DFT results

Sb2Te3 in C2/m by r2SCAN+rVV10 => NN Sb–Te separation 2.83 angstrom
Ag2CdSnSeS3 in Cm by r2SCAN+rVV10 => NN Sn–S separation 2.42 angstrom, NN Ag–S separation 2.51 angstrom, NN Sn–Se separation 2.54 angstrom, NN Cd–S separation 2.55 angstrom